First-principles data

With DFT (PBEsol), we obtain for ordered Mg0.5Cd0.5CuO2 in #65 a volume per atom of 10 Å³ per atom.

Calculations on Ca2AgIn in Pmma with DFT (r2SCAN) yield a calculated Eg of 0.0 eV.

With DFT (PBEsol), we obtain for the (110) surface of HoPO4 in I41/amd (9.8 Å film) a maximum spin magnetic moment on a single atom of 3.883 Bohr magnetons.

With hybrid DFT (HSE06), we obtain for HfPdAu2(001) surface in #59 (5.0 Å thick film) an average DOS within approximately ±0.2 eV of the Fermi level of 0.401 states/eV per atom.

Calculations on a Pb_Al center (13-fold site) in Ti6Pt7Al16 in #225 (1 out of 16) with DFT (PBEsol) yield an average DOS within approximately ±0.4 eV of the Fermi level of 0.365 states/eV per atom.

With WC, we obtain for Zr6N6TeS2 in #162 (remark: doubtful: it includes the strain energy of another functional's geometry) a mixing energy relative to Zr2N2Te and Zr2N2S in the P-3m1 structure of 45.90 meV atom⁻¹.

With DFT (PBEsol), we obtain for MgIn2SnO6 in #146 a stiffness matrix element C44 of 68.64 GPa, a Poisson's ratio (Voigt–Reuss–Hill average) of 0.301, a polycrystalline longitudinal sound velocity of 6.218 km/s, a transverse wave speed cT in a polycrystalline solid of 3.316 km/s and a θD^el of 482.4 K.

Calculations on the (101) surface of Ti3Mo2Al in P4/mmm (12.1 Å film) with EAM (force field) yield a specific surface energy of 1.6 J/m2.

Calculations on CoPdGe2Si2 in R3m with hybrid DFT (HSE06) yield an average DOS within approximately ±0.2 eV of the Fermi level of 0.174 states/eV per atom.

With r²SCAN+rVV10, we obtain for a neutral In-on-Mn antisite (site 1 of 2) in InMn2GaO6 in R3 (40-atom cell, from the pure elements) (remark: doubtful: it includes the strain energy of another functional's geometry) an E_form of 1.4 eV.

With HISS, we obtain for a neutral V_In center (4-fold site) in RhIn2S4 in #74 (supercell size: 28 atoms) an average DOS within approximately ±0.4 eV of the Fermi level of 0.121 states/eV per atom.

Calculations on a neutral Sn_S center (site 5 of 9) in ordered Sn0.8Ge0.2S0.9Se0.1 in #1 (pure-element reservoirs, 40-atom supercell) with MS-B86bl (remark: doubtful: it includes the strain energy of another functional's geometry) yield an E_form of 1.8 eV.